At the ωB97M-V//ωB97X-D3(BJ) level, the gas-phase dissociative ionization e⁻ + [LiBr]2 → LiBr⁺ + LiBr + 2 e⁻ (remark: not checked against measurements) shows a thermochemical threshold at 0 K of 10.97 eV.

According to r2SCAN+rVV10, a 4-atom Rh cluster on Ru(0001) (lowest heaped or upright form) has a shortest intracluster Rh–Rh distance of 2.46 Å, a shortest distance to a surface Ru atom of 2.50 Å, a Bader charge transfer from the cluster to the support (positive when the cluster loses electrons) of -0.37 e, a net Hirshfeld spin moment of the cluster of 0.0 μ_B and a binding energy of the cluster to the surface, relative to the free cluster in the same frozen geometry (positive if bound) of 10.45 eV.

According to TASK on r2SCAN geometries, SiGe (space group F-43m) doped with 8.7×10²⁰ cm⁻³ Bi occupying 3.7% of the Si sublattice (ordered alloy, periodic array of neutral dopants, at the undoped r2SCAN lattice, no spin-orbit coupling) (remark: not checked against measurements) has a doping-induced shift of the lowest level of the split conduction band edge of -0.103 eV, a Bloch spectral weight of the lowest-lying level of the split CB edge of 87 %, a conduction band edge shift ΔE_c on doping (second-lowest split level) of 0.276 eV and a spectral weight of the second-lowest level of the split conduction band edge of 11 %.

At the r2SCAN+rVV10 level, the reaction SiMe(NMe2)3 → C7H20N3Si* + H* (by C-H scission; SiMe(NMe2)3 = tris(dimethylamino)(methyl)silane) on clean (111) facet of Cu (0.88 nm² cell) shows a Bader charge of the reacting C atom at the transition state of 0.56 e and a Bader charge of the reacting H atom at the transition state of -0.28 e.